Computed values

* NaGaSi (P63/mmc): rSCAN formation energy per atom -0.11 eV/atom
* Mg2Cd2Se3S (Imm2): PBEsol volume per atom 20.7 Å³ per atom
* SrAuSb (P-6m2, No. 187): BEEF-vdW mean density of states in a window of roughly ±0.2 eV centred on E$_F$ 0.100 states/eV per atom
* Ta$_4$Nb$_3$V (P4/mmm, No. 123): vdW-DF3-opt2 mean density of states in a window of roughly ±0.2 eV centred on E$_F$ 1.513 states/eV per atom
* MgHg$_2$Zn$_3$Se$_6$ (P3m1, No. 156): r²SCAN (remark: without LO-TO splitting) highest phonon wavenumber at q = 0 (without LO–TO splitting) 313 cm^-1
* SrSn$_2$Bi (P4/mmm, No. 123): vdW-DF3-opt1 (remark: doubtful) mean Fermi speed 6.209 10⁵ m/s
* Sr$_2$Mn$_2$OSe$_2$F$_2$ (I4/mmm, No. 139): HSE06 (remark: without LO-TO splitting) highest phonon wavenumber at q = 0 (without LO–TO splitting) 441 cm^-1
* D022 NbPd3 (I4/mmm), -1.5% biaxial strain in the (110) plane, other dimensions held: r²SCAN mean NN distance 2.717 angstrom, shortest center-to-vertex distance in the Nb coordination polyhedron 2.717 angstrom, longest center-to-vertex distance in the Nb coordination polyhedron 2.767 angstrom
* Sc$_6$In$_3$PN$_2$ (C2/m, No. 12): r²SCAN+D3(BJ) volume per atom 18.3 Å³ per atom
* HfZr$_3$Ge$_4$Sb$_4$ (I4mm, No. 107): PET-OMAD-S (machine-learned potential) formation energy per atom -0.66 eV/atom
* Sr2AuBi (Fm-3m), on the lattice of Sr2AuSb: PBE0 calculated E$_g$ (direct) 1.179 eV
* WAg$_2$ (Immm, No. 71): EAM (force field) volume per atom 17.4 Å³ per atom
* NbRh$_2$ (Cmcm, No. 63): PBEsol Debye temperature (elastic) 394.1 K
* BaGaSb (P3m1, No. 156): MS2 volume per atom 31.7 Å³ per atom
* TiVGe (P4/nmm, No. 129), +3.6% shear, axes [001] and [110]: HSE06 calculated VBM–CBM gap 0.00 eV
* NaH$_2$N (P-42$_1$m, No. 113): DD-RSH-CAM calculated E$_g$ (direct) 6.120 eV
* PdNiCu4 (P4/mmm): LDA formation energy per atom -0.02 eV/atom
* Mg$_5$CdS$_2$Se$_2$Te$_2$ (P1, No. 1), in the unit cell of Mg$_5$ZnS$_2$Se$_2$Te$_2$: PET-OMAD-S (machine-learned potential) (remark: without LO-TO splitting) highest phonon wavenumber at q = 0 (without LO–TO splitting) 353 cm^-1
* TiMoRu$_3$Co$_3$ (P4mm, No. 99): r²SCAN ρ$_{ab}$ (phonon-limited, 300 K) 29.13 μΩ-cm, 300 K lattice-scattering resistivity along c 40.23 μΩ-cm, λ 0.639, electron mean free path at 300 K 3.215 nm
* Y$_2$GeC (R-3m, No. 166): PBEsol formation energy per atom -0.52 eV/atom
* Ca$_4$AsTe$_2$Cl (I4/mmm, No. 139): vdW-DF (remark: doubtful) orientationally averaged effective hole mass (harmonic average) 0.754 m0
* ScPdNi$_4$ (F-43m, No. 216): r²SCAN volume per atom 12.6 Å³ per atom
* ZrTiMo (P3m1, No. 156): HSE06 calculated VBM–CBM gap 0.00 eV
* K2Cd2OSe2 (C2/m), -3% biaxial strain in the (010) plane: HSE06 longest center-to-vertex distance in the O coordination polyhedron 2.091 angstrom, ε$_{zz}$ (z normal to the (010) plane) 1.626 %